Simulation summary

ZnCd4HgS6 (Pm, No. 6)
functional: GGA-PBEsol
mean distance from Cd to its 4 nearest neighbours: 2.515 Å
mean distance from Zn to its 4 nearest neighbours: 2.363 Å

L11 NiCu (R-3m), (11-20) surface, 4.9 Å film
functional: GGA-PBEsol
work function: 4.5 eV

TiNbRu4Al2 (R-3m, No. 166), (11-20) slab, 6.4-Å-thick slab
functional: r²SCAN
work function: 4.6 eV

In2PBr (Pmn21), (100) surface, 6.2 Å film
functional: RPBE
remark: doubtful: it includes the strain energy of another functional's geometry
surface energy: 0.1 J/m2

MgCuO3 (R-3, No. 148), (0001) slab, 13.7-Å-thick slab
functional: r²SCAN
net magnetic moment: 0.2 μB/atom

LaIrP (I4_1md, No. 109), (110) slab, 7.3-Å-thick slab
functional: PET-OMat-S (machine-learned potential)
surface energy: 1.0 J/m2

MnRh2O4 (Fd-3m)
functional: HSEsol
remark: not the ground state
net magnetic moment: 0.7 μB/atom

Sc3SN2 (Immm, No. 71)
functional: GGA-PBEsol
formation energy: -2.0 eV/atom

YLuNb2O8 (P1, No. 1)
functional: MACE-MPA-0 (machine-learned potential)
transverse speed of sound in a polycrystal: 3.317 km/s
elastic Debye temperature: 478.5 K

Ca2PbF6 (P-3m1, No. 164)
functional: SevenNet-0 (machine-learned potential)
shear modulus (Hill average): 28.60 GPa
Young's modulus (Hill average): 75.57 GPa
elastic constant C11: 100.9 GPa
elastic constant C12: 51.70 GPa
elastic constant C13: 55.13 GPa
elastic constant C33: 109.5 GPa

RuO2 (P42/mnm), (001) surface, 7.7 Å film
functional: GGA-PBE
work function: 4.3 eV
experimental value: RuO2 (tetragonal, P42/mnm): work function 5.2 eV

epsilon-TaN (P-62m, No. 189), neutral point defect V_Ta (6-fold site), 36-atom supercell, N-rich conditions
functional: GGA-PBE
formation energy: 1.1 eV

ordered W0.5Mo0.5O3 (P4mm, No. 99), point defect Nb_W, -1.5% biaxial strain in the (001) plane, 1/4 doping
functional: GGA-PBE
remark: doubtful
net spin moment of the cell: 0.002 μB
largest spin moment on one atom: 0.000 μB

CuAu-I ordered InGaAs2 (P-4m2)
functional: optB88-vdW
calculated gap between filled and empty levels: 0.000 eV

omega-Ti
functional: DFT-LDA
lattice constant a: 4.452 Å
lattice constant c: 2.771 Å
density: 5.014 g/cm³
mean distance to the nearest neighbour: 2.637 Å
shortest distance between two atoms: 2.570 Å
experimental value: a = 4.625, c = 2.813 Å (ω); Ti (phase not stated): density 4510 kg/m³, or 4.51 g/cm³ (100 K)

AlNbO4 (Cmmm, No. 65)
functional: SevenNet-0 (machine-learned potential)
volume: 11 Å³/atom

NbWMoSi6 (Fmm2, No. 42), neutral point defect V_Si (next to 1 Mo, 1 Nb, 5 Si and 3 W), 27-site supercell, all Δμ = 0 relative to the elemental phases
functional: GGA-PBEsol
formation energy: 3.3 eV

Sn3GeSi8 (Cm, No. 8), neutral point defect Sn_Si (site 4 of 8), 36-site supercell, all Δμ = 0 relative to the elemental phases
functional: GGA-PBE
remark: doubtful: it includes the strain energy of another functional's geometry
formation energy: 0.2 eV

VAl (P4/mmm, No. 123), (110) slab, 15.1-Å-thick slab
functional: SCAN
remark: doubtful: it includes the strain energy of another functional's geometry
surface energy: 2.0 J/m2

Rh (Fm-3m, No. 225), point defect Fe_Rh, 12.5% Fe doping
functional: GGA-PBEsol
density of states within about 0.4 eV of the Fermi level: 1.266 states/eV per atom
spin polarisation near the Fermi level: 10.89 %
net spin moment of the cell: 3.887 μB
largest spin moment on one atom: 3.101 μB

TaMoS2Se2 (P-6m2, No. 187), neutral point defect V_S, calculated in a cell of 24 atoms
functional: DFT-LDA
density of states within about 0.4 eV of the Fermi level: 0.527 states/eV per atom

Ga4TeSSe2 (P3m1, No. 156)
functional: PBE+D3(BJ)
volume: 25 Å³/atom

CdMnCl4 (P2/m, No. 10)
functional: rev-vdW-DF2
net magnetic moment: 0.8 μB/atom

TiP-type ZrAs, point defect P_As (site 1 of 2), 1 of 16 replaced
functional: GGA-PBEsol
density of states within about 0.4 eV of the Fermi level: 0.323 states/eV per atom